DFT results

compound, case, functional, remark, In 1s BE shift (initial state only) vs. mean In BE of the defect-free film [eV], initial-state In 1s core-level shift (CLS) from the same atom's binding energy in the pristine structure [eV]
amorphous InGaZnO4, "In atom (bonded to 5 O; 2.85 Å from the defect) at interstitial H (charge -1; as a hydroxyl; nearest metals Zn at 2.4 Å, Zn at 2.6 Å, In at 2.8 Å, In at 2.8 Å and In at 2.9 Å)", r²SCAN, "not checked against measurements; a learned potential made the glass; it may ionize in a larger cell; metals trap two of the electrons, and in HSE06 such forms are almost never as stable as charge +1; without the cell's charged background, about 0.2 eV higher per unit of positive charge; with the core hole its sign may differ", 0.44, 0.37
amorphous-phase In₂O₃, "In atom (bonded to 5 O; 3.18 Å from the defect) at an O vacancy (charge +2; the missing O was bonded to 4 In; nearest metals In at 2.0 Å, In at 2.4 Å, In at 2.5 Å, In at 2.7 Å and In at 3.2 Å)", r²SCAN, "not checked against measurements; a learned potential made the glass; includes a lasting rearrangement of the glass; without the cell's charged background, about 0.2 eV higher per unit of positive charge; with the core hole its sign may differ", 0.04, 0.03
a-In–Ga–Zn–O with cation ratio In:Ga:Zn = 3:1:2, "In atom (with a share of the trapped electrons; neighbours O at 2.06, 2.07, 2.17, 2.26 and 2.27 Å; nearest metal In at 3.02 Å; 4.7 Å from the defect) at an O vacancy holding one H (charge -1; as H on metal; the missing O was bonded to 2 In, 1 Ga and 1 Zn; nearest metals Zn at 1.9 Å, Ga at 2.0 Å, In at 2.1 Å, In at 2.4 Å and Ga at 3.4 Å)", r²SCAN, "not checked against measurements; a learned potential made the glass; it may ionize in a larger cell; metals trap two of the electrons, and in HSE06 such forms are almost never as stable as charge +1; without the cell's charged background, about 0.2 eV higher per unit of positive charge; with the core hole its sign may differ", 0.23, 0.54
amorphous oxide of In and Zn in the atomic ratio 5:1, "In atom (bonded to 5 O; 3.23 Å from the defect) at an O vacancy holding two H (charge +2; as one H on metal and a hydroxyl; the missing O was bonded to 3 In; nearest metals In at 2.1 Å, In at 2.1 Å, In at 2.3 Å, In at 3.4 Å and In at 3.6 Å)", r²SCAN, "not checked against measurements; a learned potential made the glass; includes a lasting rearrangement of the glass; without the cell's charged background, about 0.2 eV higher per unit of positive charge; with the core hole its sign may differ", -0.04, 0.10
a-In–Ga–Zn–O with cation ratio In:Ga:Zn = 4:1:1, "In atom (bonded to 5 O; to 6 O without the defect; 2.27 Å from the defect) at an O vacancy (charge 0; the missing O was bonded to 3 In and 1 Ga; nearest metals Ga at 1.5 Å, In at 1.8 Å, In at 2.3 Å, In at 2.8 Å and In at 3.8 Å)", r²SCAN, not checked against measurements; a learned potential made the glass; with the core hole its sign may differ, 0.75, 0.17
a-In–Ga–Zn–O with cation ratio In:Ga:Zn = 10:1:1, "In atom (bonded to 5 O; 3.29 Å from the defect) at an O vacancy holding two H (charge +2; as one H on metal and a hydroxyl; the missing O was bonded to 3 In and 1 Zn; nearest metals In at 1.9 Å, In at 2.3 Å, Zn at 2.6 Å, In at 2.8 Å and In at 3.4 Å)", r²SCAN, "not checked against measurements; a learned potential made the glass; without the cell's charged background, about 0.2 eV higher per unit of positive charge; with the core hole its sign may differ", 0.30, 0.48
amorphous In-Ga-Zn oxide (In:Ga:Zn = 2:1:1), "In atom (with a share of the trapped electrons; neighbours O at 2.12, 2.20, 2.27, 2.31 and 2.48 Å; nearest metal In at 2.91 Å; 4.33 Å from the defect) at interstitial H (charge -1; as a hydroxyl; nearest metals Zn at 2.1 Å, Zn at 2.3 Å, Ga at 2.3 Å, In at 2.7 Å and In at 3.0 Å)", r²SCAN, "not checked against measurements; a learned potential made the glass; it may ionize in a larger cell; metals trap two of the electrons, and in HSE06 such forms are almost never as stable as charge +1; without the cell's charged background, about 0.2 eV higher per unit of positive charge; with the core hole its sign may differ", -0.08, -0.18
a-In–Ga–Zn–O with cation ratio In:Ga:Zn = 1:3:6, "In atom (neighbours O at 2.11, 2.14, 2.18, 2.22, 2.23 and 2.30 Å; nearest metal Zn at 3.13 Å; 2.89 Å from the defect) at interstitial H (charge +1; as a hydroxyl; nearest metals Ga at 2.3 Å, Zn at 2.5 Å, In at 2.6 Å, In at 2.9 Å and Ga at 2.9 Å)", r²SCAN, "not checked against measurements; a learned potential made the glass; without the cell's charged background, about 0.2 eV higher per unit of positive charge; with the core hole its sign may differ", 0.04, 0.36